Simulation summary

formula; symmetry; method; ρ_calc [g cm⁻³]; decomposition energy ΔEd (compound minus competing phases) [meV per atom]; observed
Mg(OH)2; Pmn21; r2SCAN+D3; 2.57; 54; Mg(OH)2 (brucite, P-3m1): density 2.4 g/cm³ (synthetic)